First-principles data

We ran DFT-r2SCAN on a MgZn2O3(010) slab (No. 44) (9.7 Å slab) and found that its surface energy is 1.2 J m⁻².

We ran DFT-PBE on a rock-salt CsCl(001) slab (No. 225) (6.9 Å slab) (remark: doubtful: it includes the strain energy of another functional's geometry) and found that its surface energy is 0.1 J m⁻².